formula	space group	theory	remark	total energy with respect to the C2 configuration with 38% unlike-atom pairs [meV atom⁻¹]
Hg3STe2	#1	MACE-MPA-0 (machine-learned potential)	doubtful: a label or description may not fit the structure that was computed	-1.940